First-principles data

Formula, Symmetry, System, Functional, Remark, κph at T = 200 K [W/mK], κph at T = 400 K [W/mK], κph at T = 600 K [W/mK]
wurtzite GaN, P63mc, "Au on Ga's site, charge -2, no free-carrier scattering, 1e20 defects/cm³, averaged over directions", PBEsol (partly with r²SCAN force constants) + T-matrix and Boltzmann transport, "the same calculation in r2SCAN missed its lab check on dopants that give free carriers; the defect's scattering is probably a little low; from a small supercell, whose images affect the defect strongly; rough, as an atom is too loosely held to be harmonic", 81.7, 56.5, 44.3